First-principles data

[DFT-HSE06] In₃AuMg₁₂ (P4/mmm), lead atom occupying an indium lattice site (site 1 of 2), 1-in-6 replacement: density of electronic states g(E) within roughly 0.4 eV on either side of the Fermi level = 0.369 states/eV per atom
[r2SCAN+rVV10] iridium, substitutional sodium impurity, 1-in-27 replacement: density of electronic states g(E) within roughly 0.4 eV on either side of the Fermi level = 0.918 states/eV per atom